Calculated properties

Q: What does r2SCAN+rVV10 give for a 5-layer stack of H-MoTe2 in AbA BcB CaC AbA CaC stacking (sites lettered from the bottom, anions in capitals) (remark: not checked against measurements)?
A: The E_C − E_vac,top at 0.60 of the Γ→K path is -4.010 eV, the layer-resolved CBM weight (layer 1, numbered bottom to top) is 29 %, the layer-resolved CBM weight (layer 2, numbered bottom to top) is 40 %, the layer-resolved CBM weight (layer 3, numbered bottom to top) is 22 %, the layer-resolved CBM weight (layer 4, numbered bottom to top) is 7 % and the layer-resolved CBM weight (layer 5, numbered bottom to top) is 2 %.